Compound & System & Method & Remark & Log10 of an upper bound on the high-pressure rate constant in s⁻¹ (200 °C) & Log10 of an upper bound on the high-pressure rate constant in s⁻¹ (300 °C) & Log10 of an upper bound on the high-pressure rate constant in s⁻¹ (400 °C) \\
\hline
gas-phase reaction Hf(CH2SiMe3)Cl3 → HfCl3 + CH2SiMe3 & - & a collision-limit estimate on PBE0-D3(BJ) & not checked against measurements & -16.8 & -10.4 & -5.9 \\
the gas-phase reaction SiI3 → SiI2 + I & - & a collision-limit estimate on PBE0-D3(BJ) & not checked against measurements & -2.3 & 1.0 & 3.3 \\
gas-phase reaction GaMe2(OH) → GaMe2 + OH & - & a collision-limit estimate on ωB97M(2)//PBE0-D3(BJ) & not checked against measurements & -33.3 & -24.4 & -18.2 \\
gas-phase reaction Ir(C5Me5)(C2H4)2 → Ir(C2H4)2 + C5Me5 & - & a collision-limit estimate on r2SCAN-D4//PBE0-D3(BJ) & not checked against measurements & -15.4 & -9.1 & -4.6 \\
gas-phase reaction WF5(NiPr2) → WF5 + NiPr2 & - & a collision-limit estimate on r2SCAN-D4//PBE0-D3(BJ) & not checked against measurements & -12.3 & -6.6 & -2.5 \\
gas-phase reaction Ru(dmp)2 → Ru(dmp) + dmp & dmp: 3-dimethylaminopropyl & a collision-limit estimate on ωB97M-V//PBE0-D3(BJ) & not checked against measurements; unsure, as CCSD(T) disagrees; a ground state's spin is unsure & -18.7 & -11.5 & -6.4 \\
gas-phase reaction Sb(OiPr)3 → Sb(OiPr)2 + OiPr & - & a collision-limit estimate on CCSD(T)//PBE0-D3(BJ) & not checked against measurements & -16.7 & -10.2 & -5.7 \\
gas-phase reaction Rh(acac)(C2H4)2 → Rh(acac)(C2H4) + C2H4 & acac: acetylacetonato & a collision-limit estimate on ωB97M-V//PBE0-D3(BJ) & not checked against measurements & 1.4 & 4.5 & 6.6 \\